First-principles data

- Al2C2Ta (P63/mmc), neutral Al on the Ta site (AlTa), 40-atom cell: PBEsol mean outward shift of the defect site's first shell of neighbours -0.043 Å, largest shift of a host atom 0.051 Å
- H16Mg7Ti (Fm-3m), neutral Ti on the Mg site (TiMg) (site 2 of 2), 24-atom cell: r2SCAN mean outward shift of the defect site's first shell of neighbours -0.082 Å, largest shift of a host atom 0.089 Å
- Ba2ScPd4Sb3 (P-4m2), neutral Sb vacancy (4-fold site), 30-atom cell: r2SCAN mean outward shift of the defect site's first shell of neighbours 0.092 Å, largest shift of a host atom 0.100 Å
- AlAs4In3 (R3m), neutral vacancy on the As sublattice (VAs) (site 6 of 8), 48-atom cell: r2SCAN mean outward shift of the defect site's first shell of neighbours -0.355 Å, largest shift of a host atom 0.375 Å